Computed values

Compound	Space group	System	Functional	Remark	Result
c-boron nitride	-	C_N defect, charge 0, spin 1/2, about C3v symmetry, nucleus: B with 3 N at 1.53 to 1.54 Å and 1 C at 1.74 Å, 1.74 Å from the atom with the most spin	r2SCAN on HSE06 geometries	in a test radical the isotropic part was over 25% off the all-electron value	isotropic ¹¹B hyperfine coupling constant 33.8 MHz; axial part b of the boron-11 hyperfine tensor (where A∥ = a + 2b) 16.0 MHz
low quartz (silicon dioxide)	-	Bᵢ defect, charge +2, spin 1/2, about C1 symmetry, nucleus: B with 3 O at 1.48 to 1.54 Å and 1 Si at 2.33 Å, part of the defect and with the most spin	PBEsol on HSE06 geometries	this charge is never the stable one	isotropic ¹¹B hyperfine coupling constant 618 MHz; axial part b of the boron-11 hyperfine tensor (where A∥ = a + 2b) 39.2 MHz; boron-11 quadrupole coupling constant (QCC) -1.71 MHz; N↑ − N↓ in the atom's Voronoi cell 0.697 electrons
diamond cubic silicon	-	Feᵢ–B_Si pair, charge 0, spin 3/2, about C3v symmetry, nucleus: B with 4 Si at 2.07 to 2.13 Å and 1 Fe at 2.26 Å, part of the defect, 2.26 Å from the atom with the most spin	PBEsol on HSE06 geometries	-	isotropic ¹¹B hyperfine coupling constant -2.23 MHz; axial part b of the boron-11 hyperfine tensor (where A∥ = a + 2b) 0.79 MHz; boron-11 quadrupole coupling constant (QCC) -0.31 MHz; N↑ − N↓ in the atom's Voronoi cell 0.068 electrons
alpha-quartz GeO2	P3121	B on Ge's site, charge 0, spin 1/2, about C1 symmetry, nucleus: B with 3 O at 1.37 to 1.38 Å, part of the defect, 2.53 Å from the atom with the most spin	PBEsol on HSE06 geometries	-	isotropic ¹¹B hyperfine coupling constant -0.84 MHz; axial part b of the boron-11 hyperfine tensor (where A∥ = a + 2b) 1.07 MHz; boron-11 quadrupole coupling constant (QCC) 3.01 MHz; N↑ − N↓ in the atom's Voronoi cell -0.002 electrons
beta-silicon nitride	P6₃/m, No. 176	C_N–B_Si pair, charge +1, spin 1/2, on the N site with 3 Si at a mean 1.73 Å, about C1 symmetry, nucleus: B with 3 N at 1.47 to 1.50 Å, part of the defect, 2.72 Å from the atom with the most spin	DD-PBE0 on HSE06 geometries	-	isotropic ¹¹B hyperfine coupling constant -1.06 MHz; axial part b of the boron-11 hyperfine tensor (where A∥ = a + 2b) 0.93 MHz; boron-11 quadrupole coupling constant (QCC) 3.40 MHz; N↑ − N↓ in the atom's Voronoi cell 0.011 electrons
sinoite (disilicon dinitride oxide)	-	Hᵢ–B_Si pair, charge +1, spin 1/2, about C1 symmetry, nucleus: B with 1 O at 1.43 Å and 3 N at 1.52 to 1.70 Å, part of the defect, 1.64 Å from the atom with the most spin	PBEsol on HSE06 geometries	-	isotropic ¹¹B hyperfine coupling constant -10.4 MHz; axial part b of the boron-11 hyperfine tensor (where A∥ = a + 2b) 1.07 MHz; boron-11 quadrupole coupling constant (QCC) -0.97 MHz; N↑ − N↓ in the atom's Voronoi cell -0.007 electrons
4H-silicon carbide	-	Bᵢ defect, 4H polytype, charge 0, spin 1/2, about Cs symmetry, nucleus: B with 1 C at 1.39 Å and 2 Si at 1.87 to 1.90 Å, part of the defect, 1.39 Å from the atom with the most spin	DD-PBE0 on HSE06 geometries	this charge is never the stable one	isotropic ¹¹B hyperfine coupling constant -18.7 MHz; axial part b of the boron-11 hyperfine tensor (where A∥ = a + 2b) 7.21 MHz; boron-11 quadrupole coupling constant (QCC) 5.35 MHz; N↑ − N↓ in the atom's Voronoi cell 0.073 electrons
alpha-germanium	-	V_Ge–B_Ge pair, at the measured lattice, charge 0, spin 1/2, about Cs symmetry, nucleus: B with 3 Ge at 2.08 Å, part of the defect, 4.39 Å from the atom with the most spin	DD-PBE0 on HSE06 geometries	sensitive to the k-mesh	isotropic ¹¹B hyperfine coupling constant 2.66 MHz; axial part b of the boron-11 hyperfine tensor (where A∥ = a + 2b) 0.52 MHz; boron-11 quadrupole coupling constant (QCC) 3.04 MHz; N↑ − N↓ in the atom's Voronoi cell 0.008 electrons